According to WC, CuGaSn [I4mm] has a density of states within about 0.2 eV of the Fermi level of 0.396 states/eV per atom and a mean Fermi velocity of 11.30 10⁵ m/s.
According to r2SCAN, W2NiPt [Pmm2] has a density of states within about 0.2 eV of the Fermi level of 0.655 states/eV per atom and a mean Fermi velocity of 3.948 10⁵ m/s.
At the LDA level, VMoS4 [P-6m2] (on the lattice of TaMoS4) shows a density of states within about 0.2 eV of the Fermi level of 0.450 states/eV per atom, a spin polarisation near the Fermi level of -29.04 % and a largest spin moment on one atom of 0.520 μB.
At the LDA level, TaPbSe2 [P-6m2] (+4.5% shear, axes [0001] and [1-100]) shows a density of states within about 0.2 eV of the Fermi level of 0.441 states/eV per atom and a mean Fermi velocity of 4.834 10⁵ m/s.
At the r2SCAN level, NiAs-type NbS (biaxially strained by +3% in the (0001) plane, cell otherwise fixed) shows a density of states within about 0.2 eV of the Fermi level of 0.685 states/eV per atom, a mean Fermi velocity of 5.216 10⁵ m/s, an energy relative to the unstrained cell of 30.57 meV/atom and a mean in-plane stress, positive in tension of 10.22 GPa.
At the PBE level, Nb3MoN4 [P-6m2] shows a density of states within about 0.2 eV of the Fermi level of 0.278 states/eV per atom.
At the rSCAN level, rock-salt TiO shows a density of states within about 0.2 eV of the Fermi level of 0.619 states/eV per atom.
According to revTPSS, Si5C [I-4m2] (-1% strain applied along the [001] axis) has a density of states within about 0.2 eV of the Fermi level of 0.053 states/eV per atom.